When magnesium replacing zinc in sphalerite ZnTe is calculated with HSE, the r_min(Mg–Te), charge state q = 0 is 2.71 Å and the displacement of Mg from the lattice site in charge state 0 is 0.02 Å. When interstitial Mg in alpha-GeTe (R3m) is calculated with r²SCAN+rVV10, the r_min(Mg–Te), charge state q = +2 is 2.78 Å and the r_min(Mg–Te), charge state q = 0 is 2.71 Å.